Computed values

trigonal Ac4O2S3F2 (space group P-3m1, no. 164) / DFT-r2SCAN / cV(298 K): 0.232 J/(g K)
rhombohedral Sn2MnZnO6 (space group R3, no. 146) / r²SCAN+U / cV(298 K): 0.429 J/(g K)
orthorhombic CaNa5Br7 (space group Cmcm, no. 63) / r²SCAN+rVV10 / cV(298 K): 0.440 J/(g K)
monoclinic Na2Sb2C2O4F6 (space group C2/c, no. 15) / DFT-r2SCAN / cV(298 K): 0.615 J/(g K)